Calculated properties

A sheet of 4Hb-TaSe2 (space group P63/mmc) (1 layer) was studied in DFT-LDA, where its E_vac − EF equals 5.0 eV. Within RPBE, a 2D form of Ta₂V₂TeSe₇ (remark: doubtful) is found to have an E_vac − EF of 4.7 eV. The (100) surface plane of Nb₃Co₈ (space group C2/m) (4.0 Å film) was studied in GGA-PBE, where its E_vac − EF equals 4.2 eV. The (0001) surface plane of trigonal tellurium (4.0 Å film) was studied in GGA-PBE, where its E_vac − EF equals 4.1 eV. When Te (P3121) is measured, the work function is 4.7 eV (polycrystal, preferred literature value). Within GGA-PBEsol, the (001) surface plane of rock-salt vanadium(IV) carbide (space group Fm3̄m) (4.2 Å film) is found to have an E_vac − EF of 4.0 eV. Experimentally, VC (Fm-3m) has a work function of 3.85 eV (298 K). The (010) surface plane of ordered Hf₀.₅Zr₀.₅In (space group P2₁/m) (10.2 Å film) was studied in GGA-PBEsol, where its E_vac − EF equals 3.9 eV. Within DFT-LDA, the (010) surface of Ti2NbN3 (space group Immm) (6.5 Å film) is found to have an E_vac − EF of 3.4 eV. A thin (100)-oriented layer of Fe₂Co₅ (about 8 Å thick ({310} on the underlying cubic axes), with Ru for the outermost Fe) was studied in r²SCAN, where its E_vac − EF equals 4.5 eV. Within GGA-PBE, a thin (001)-oriented layer of indium metal (In) (about 12 Å thick, with Sc for the outermost In) is found to have an E_vac − EF of 3.1 eV. The (112̄0) surface plane of CsCrS₂ (space group R3̄m) (3.7 Å film) was studied in GGA-PBEsol, where its E_vac − EF equals 2.9 eV. The (112̄0) surface plane of HfWC (space group P3m1) (7.7 Å film) was studied in GGA-PBEsol, where its E_vac − EF equals 3.6 eV. Within optB88-vdW, the (101) surface plane of SrNi₂Ge₂ (space group I4/mmm) (7.7 Å film) is found to have an E_vac − EF of 4.4 eV. The (010) surface plane of orthorhombic platinum monosilicide (7.3 Å film) was studied in optB86b-vdW, where its E_vac − EF equals 5.1 eV. In experiments on PtSi (Pnma), the work function is 5.4 eV (approximate mid-value of reported values). The (101̄0) surface plane of zirconium monogermanide (ZrGe) (space group P6₃/mmc) (13.2 Å film) was studied in GGA-PBE, where its E_vac − EF equals 4.3 eV. Within PBE+D3, a 2D form of GeSSe (space group P2/m) (4 layers) is found to have an E_vac − EF of 5.5 eV. The (110) surface plane of RuNiAl₃ (space group I4mm) (8.7 Å film) was studied in GGA-PBE, where its E_vac − EF equals 4.6 eV. The (100) surface plane of Cu₂TlSe₂ (space group I4/mmm) (5.7 Å film) was studied in BLYP, where its E_vac − EF equals 4.9 eV. Within GGA-PBEsol, the (110) surface plane of MnCoSn₂ (space group Fm3̄m) (4.4 Å film) (remark: not the ground state) is found to have an E_vac − EF of 4.6 eV. Within r²SCAN, the (11-20) surface of SrGe2 (space group P-3m1) (8.4 Å film) is found to have an E_vac − EF of 3.6 eV. Within GGA-PBEsol, the (100) surface plane of PtNiGeSi (space group Pmn2₁) (3.5 Å film) is found to have an E_vac − EF of 4.9 eV. Within GGA-PBE, a thin (001)-oriented layer of ordered W₀.₅Mo₀.₅ (about 9 Å thick ({110} on the underlying cubic axes), with Ta for the outermost Mo) is found to have an E_vac − EF of 4.8 eV. Bi_S in a sheet of WSSe (1 in 12) was studied in PW91 (remark: doubtful), where its E_vac − EF equals 5.4 eV. Within GGA-PBEsol, the (001) surface plane of B1 zirconium(III) nitride (13.7 Å film) is found to have an E_vac − EF of 2.4 eV. In experiments on ZrN (Fm-3m), the work function is 3.9 eV. A thin (100)-oriented layer of MgSn (about 11 Å thick (on the ordered crystal's own axes), with Cd for the outermost Mg) was studied in DFT-LDA, where its E_vac − EF equals 4.3 eV.